DFT results

rev-vdW-DF2 gives the band of the rock of CH3 bonded to Si (mixed with the motion of the slab's own bonds; 16 modes per cell) on α-cristobalite SiO2(101) with 4.9 Si-CH3 per nm² (computational cell 1.6 nm² in area) (remark: not checked against measurements; less sure, as it couples to atoms that were held) an infrared band strength per cell for out-of-plane polarisation of 99 km/mol.
PBEsol predicts that the band of the As-H stretch of AsH2 bonded to Si (the lower in wavenumber of 2 such; one mode per cell) at the reacting site after the step AsH3(g) → AsH2* + H* (at the two atoms of one dimer (bare Si and bare Ge)) on clean 2×1-reconstructed Si(001) surface (computational cell 2.4 nm² in area) (remark: not checked against measurements; the product may have lower forms) has an infrared band strength per cell for out-of-plane polarisation of 3.7 km/mol.
rev-vdW-DF2 gives the band of the up-and-down vibration of H bonded to three Ru (one mode per cell) at the reacting site before the step Cl* + H* → HCl (earlier: HCl dissociates at a bond to H) on bare Ru(0001) surface (computational cell 1.0 nm² in area) (remark: not checked against measurements) an infrared band strength per cell for out-of-plane polarisation of 0.3 km/mol.
rev-vdW-DF2 gives the band of the symmetric Si-N stretch of N bonded to Hf and two Si (mixed with the skeletal bend at Si bonded to Cl, Hf and three N; one mode per cell) at the reacting site after the step HfCl4 → HfCl3* + Cl* on bare β-Si3N4(0001) (1.5 nm² cell) (remark: not checked against measurements; the product may have lower forms; less sure, as it couples to atoms that were held) an infrared band strength per cell for out-of-plane polarisation of 110 km/mol.
PBEsol gives the band of the up-and-down vibration of H bonded to three Mo (mixed with the in-plane vibration of H bonded to three Mo; one mode per cell) at the reacting site after the step NH3 → NH2* + H* (NH3 dissociates at a bond to H) on bare Mo(110) surface (computational cell 1.1 nm² in area) (remark: not checked against measurements; the product may have lower forms) an infrared band strength per cell for out-of-plane polarisation of 0.4 km/mol.
r2SCAN+rVV10 predicts that the band of the Hf-Cl stretch of Cl bonded to Hf (one mode per cell) at the reacting site after the step HfCl4 → HfCl3* + Cl* on clean alpha-Al2O3 (0001) (computational cell 1.4 nm² in area) (remark: not checked against measurements; the product may have lower forms; less sure, as it couples to atoms that were held) has an infrared band strength per cell for out-of-plane polarisation of 16 km/mol.
HSE06-D3(BJ) predicts that the band of the Al-N stretch of NH bonded to Al and Hf (mixed with the Hf-N stretch of NH bonded to Al and Hf; wag of NH2 bonded to Al and Hf; one mode per cell) at the reacting site after the step N-H* + HfCl4 → N-HfCl3* + HCl on AlN(10-10) fully covered with Al–NH2 and N–H groups (one adsorbate per top-layer Al or N) (computational cell 0.9 nm² in area) (remark: not checked against measurements; the product may have lower forms) has an infrared band strength per cell for out-of-plane polarisation of 43 km/mol.
rev-vdW-DF2 gives the band of the C-H stretch of CH3 bonded to N (the highest in wavenumber of 3 such; one mode per cell) at the reacting site after the step SiMe3(NMe2) → SiMe3* + NMe2* on bare monoclinic HfO2(-111) (1.3 nm² cell) (remark: not checked against measurements; the product may have lower forms) an infrared band strength per cell for out-of-plane polarisation of 0.0 km/mol.